Simulation summary

Compound & Space group & Theory & Formation energy per atom [eV/atom] \\
\hline
Cs$_4$RuO$_5$ & C2 & r2SCAN & -1.45 \\
Ra$_2$AlH$_7$ & C2/c & r2SCAN & -0.48 \\